PBE+D3(BJ) predicts that the neutral lithium interstitial in ordered W0.5Mo0.5S2 (R3m, rhombohedral) (24-atom cell) has a largest shift of a host atom of 0.088 Å. r2SCAN gives a neutral Ba interstitial in Ba2ZrSnO6 (P4/mmm) (30-atom cell) a largest shift of a host atom of 0.603 Å. r2SCAN gives a neutral bromine self-interstitial in Sr3AsBr3 (Pm-3m, cubic) (28-atom cell) a largest shift of a host atom of 1.605 Å. PBEsol predicts that the neutral carbon interstitial in CaIn (I4/mmm, tetragonal) (32-atom cell) has a largest shift of a host atom of 0.101 Å. PBEsol predicts that the neutral copper interstitial in sinoite (Si2N2O) (30-atom cell) has a largest shift of a host atom of 0.158 Å. PBEsol predicts that a neutral oxygen self-interstitial in wurtzite MgO (36-atom cell) has a largest shift of a host atom of 0.772 Å. PBE predicts that a neutral H interstitial in w-BN (P63mc) (under +2.4% of biaxial strain in the (0001) plane, 48-atom cell) has a largest shift of a host atom of 0.430 Å. PBE predicts that a neutral oxygen self-interstitial in Mn2NiO3 (P-3m1, trigonal) (48-atom cell) has a largest shift of a host atom of 1.638 Å. r2SCAN gives a neutral N interstitial in wurtzite AlN (P63mc) (48-atom cell) a largest shift of a host atom of 0.607 Å. PBEsol gives a neutral O interstitial in Sr2TiMoO6 (I4/m) (30-atom cell) a largest shift of a host atom of 1.035 Å. PBEsol gives a neutral aluminum self-interstitial in ordered In0.5Al0.5N (P3m1, trigonal) (36-atom cell) a largest shift of a host atom of 0.932 Å. PBEsol predicts that a neutral N vacancy (site 2 of 8) in Sn3GeSi2N8 (Pm) (28-atom cell) has a largest shift of a host atom of 0.552 Å. LDA predicts that a neutral nitrogen self-interstitial in ordered Ta0.25Nb0.75N (Pmm2, orthorhombic) (32-atom cell) has a largest shift of a host atom of 0.676 Å. r2SCAN predicts that a neutral carbon self-interstitial in Hf2TiC3 (P-3m1, trigonal) (24-atom cell) has a largest shift of a host atom of 0.393 Å. PBEsol gives a neutral Sc interstitial in ScInGa2O6 (P-3m1) (30-atom cell) a largest shift of a host atom of 0.408 Å. PBE predicts that a neutral titanium vacancy in ZrTi2O (Cmmm, orthorhombic) (32-atom cell) has a largest shift of a host atom of 0.080 Å.